Simulation summary

| formula | symmetry | system | functional | remark | result |
|---|---|---|---|---|---|
| CsI2Br | Pnma | (001) surface, 14.5 Å film | TASK | - | theoretical smallest direct gap 2.628 eV |
| HfNbTi3C5 | I4mm | (110) surface, 4.4 Å film | r2SCAN | - | work function 3.48 eV |
| rhombohedral Sc₄Ir₂Si | R-3m | (10-11) facet, 15.4-Å-thick slab | r2SCAN+SOC | - | density of states within about 0.2 eV of the Fermi level 0.589 states/eV per atom |
| monoclinic Hf₆VC₇ | C2/m | neutral v_Hf defect (site 3 of 3), supercell size: 42 atoms | vdW-DF3-opt2 | doubtful: the average over energy may be far from the value at the Fermi level itself, and can even change the other way | density of states within about 0.4 eV of the Fermi level 0.240 states/eV per atom |